At the RPBE//r²SCAN+rVV10 level, the removal of one surface atom as SiF2(g) on Si(100)-(2×1) with one OH and one H on each dimer, all OH on the same side of the dimer row, after replacing 2.5 OH per nm² by F (simulation cell with a 1.18 nm² cross-section parallel to the surface) (remark: not checked against measurements; an upper bound) shows a minimum removal energy over the sites sampled, any ligands coming from the surface of 4.09 eV.